Formula & Symmetry & System & Method & Remark & Formation energy [eV] \\
\hline
CaCoF5 & C2/c & neutral Co interstitial, 28-atom cell, from the pure elements & r2SCAN+rVV10 & not the ground state & -1.79 \\
Y3Pd2 & P4/mbm & neutral Y interstitial, 30-atom cell, Pd-rich growth conditions & r2SCAN meta-GGA & doubtful: a label or description may not fit the structure that was computed & 3.61 \\
YGa2AlN4 & Pmm2 & neutral Al-on-Y antisite defect, 32-atom supercell, elemental reference states & DFT-LDA & doubtful: it includes the strain energy of another functional's geometry & 0.23 \\
ZrNbAlC & P-6m2 & neutral C monovacancy, 32-atom supercell, elemental reference states & r2SCAN meta-GGA & - & 3.37 \\
Nb4WC2N3 & P-6m2 & neutral Nb-on-W antisite defect, 40-atom supercell, elemental reference states & HSE06 hybrid DFT & doubtful: it includes the strain energy of another functional's geometry & -2.16 \\
ordered Ga0.25Al0.75Sb & P3m1 & neutral Al-on-Sb antisite defect (site 4 of 4), 32-atom supercell, elemental reference states & GGA-PBEsol & doubtful & 2.16 \\
Cd2HgZnSe4 & P-4m2 & neutral Zn monovacancy, 32-atom supercell, elemental reference states & HSE06 hybrid DFT & doubtful: it includes the strain energy of another functional's geometry & 4.35 \\
RhCoZnGa & F-43m & neutral Ga-on-Rh antisite defect, 32-atom supercell, elemental reference states & HSE06 hybrid DFT & doubtful: it includes the strain energy of another functional's geometry & 1.80 \\
Ga9NAs8 & P31m & neutral As monovacancy (site 3 of 3), 36-atom supercell, elemental reference states & r2SCAN meta-GGA & - & 3.10 \\
MgFeRhPt & F-43m & neutral Mg-on-Fe antisite defect, 32-atom supercell, elemental reference states & r2SCAN meta-GGA & - & -1.27 \\
HfTiGe & P4/nmm & neutral Ge-on-Ti antisite defect, 24-atom supercell, elemental reference states & HSE06 hybrid DFT & doubtful: it includes the strain energy of another functional's geometry & 0.25 \\
In2Al5AsSb6 & Imm2 & neutral In-on-Al antisite (site 2 of 5), 28-atom cell, from the pure elements & HSE06 hybrid DFT & - & 0.19 \\
NaTlSbCl6 & P312 & neutral Tl interstitial, 27-atom supercell, elemental reference states & r2SCAN meta-GGA & - & -2.05 \\
TaSnPt2Se8 & Pm & neutral Ta-on-Pt antisite defect (site 1 of 2), 24-atom supercell, elemental reference states & rVV10 & - & -0.74 \\
TaPO5 & P4/nmm & neutral P monovacancy, 28-atom supercell, elemental reference states & MACE-MPA-0 (machine-learned potential) & - & 15.15 \\
ScTl2InBr6 & R3 & neutral Tl vacancy (site 2 of 2), 30-atom cell, from the pure elements & DFT-LDA & doubtful: it includes the strain energy of another functional's geometry & 2.08 \\
Mn2AuN & R-3m & neutral Mn monovacancy, 28-atom supercell, elemental reference states & HSE06 hybrid DFT & doubtful: it includes the strain energy of another functional's geometry & 1.62 \\
MgZr6Sn & P-6m2 & neutral Sn interstitial, 24-atom supercell, elemental reference states & r2SCAN meta-GGA & - & 2.58 \\
Cs2ThBr5I & I4mm & neutral I-on-Br antisite defect (5-fold site), 36-atom supercell, elemental reference states & r2SCAN meta-GGA & - & 0.60 \\
Hf3IrAu2Al3 & P31m & neutral Hf-on-Au antisite defect, 27-atom supercell, elemental reference states & r2SCAN+SOC & doubtful: it includes the strain energy of another functional's geometry & 3.98 \\
MgYAu4Al2 & R-3m & neutral Au monovacancy (14-fold site), 32-atom supercell, elemental reference states & PET-MAD-S 1.6 (machine-learned potential) & - & 0.97 \\
Hf2TiNi4Si4 & Immm & neutral Hf vacancy, 33-atom cell, from the pure elements & r2SCAN meta-GGA & - & 4.32 \\
MoAs2 & Cmc21 & neutral As vacancy (4-fold site), 36-atom cell, As-rich & DFT-LDA & doubtful: it includes the strain energy of another functional's geometry & 3.26 \\
ordered Zr0.625Ti0.375N & P2/m & neutral Ti monovacancy (site 1 of 3), 32-atom supercell, elemental reference states & HSE06 hybrid DFT & doubtful: it includes the strain energy of another functional's geometry & 2.74 \\
Ga2Al5Sb7 & I-4m2 & neutral Sb monovacancy (site 1 of 4), 28-atom supercell, elemental reference states & SG4 & doubtful: it includes the strain energy of another functional's geometry & 2.64 \\
Zr4GaSnN2 & P-6m2 & neutral Zr interstitial, 32-atom supercell, elemental reference states & r2SCAN+SOC & doubtful: it includes the strain energy of another functional's geometry & 1.60 \\
Mg3Cd2Zn3O8 & Cm & neutral Zn monovacancy (site 3 of 3), 32-atom supercell, elemental reference states & DFT-LDA & doubtful: it includes the strain energy of another functional's geometry & 6.87 \\
In2Al2AsSb3 & Cm & neutral As-on-In antisite defect (site 1 of 4), 48-atom supercell, elemental reference states & MACE-MPA-0 (machine-learned potential) & - & 0.91 \\
Ca2PtAuN & P4/mmm & neutral Pt-on-Au antisite defect, 30-atom supercell, elemental reference states & HSE06 hybrid DFT & doubtful: it includes the strain energy of another functional's geometry & -0.22 \\
Li2CrCl4 & C2/c & neutral Cr interstitial, 28-atom supercell, elemental reference states & SevenNet-0 (machine-learned potential) & not the ground state & 1.70 \\
ZrTa2Al4 & I4/mmm & neutral Ta monovacancy, 28-atom supercell, elemental reference states & HSE06 hybrid DFT & doubtful: it includes the strain energy of another functional's geometry & 2.84 \\
Ga6Al2N5As3 & P1 & neutral As interstitial, 32-atom supercell, elemental reference states & PET-OMat-S (machine-learned potential) & - & 2.45 \\